First-principles data

Task: estimate the r²SCAN ΔSCF on r²SCAN+rVV10 geometries result for a Si atom (in Cl5Si2; bonded to 2 Cl and Si, and to O of the surface) of the adsorbed product of the step O-H* + Si2Cl6 → O-Si(SiCl3)Cl2* + HCl (SiCl3 = trichlorosilyl) on hydroxylated α-cristobalite SiO2(101) (single silanols, 4.9 OH/nm²) (0.61 nm⁻² coverage) (remark: not checked against measurements; the product may have lower forms).
Answer: BE(Si 2p3/2) − BE(Si 2p3/2, Si bonded to 3 Cl and Si in Si2Cl6 gas) -0.53 eV, ΔBE_initial-state(Si 2p3/2) vs. Si bonded to 3 Cl and Si in Si2Cl6(g) -0.10 eV and core-hole screening contribution to the Si 2p3/2 binding energy shift with respect to Si bound to 3 Cl and another Si in gaseous Si2Cl6 -0.43 eV